Task: estimate the HISS result for Mg2Pt9Ir (P4/mmm) (remark: doubtful).
Answer: highest spin moment of any atom 1.488 μB